Calculated properties

[HSE06 hybrid DFT] (100) NaBeP surface (P4/nmm), 5.6 Å thin film: calculated minimum direct energy gap = 1.450 eV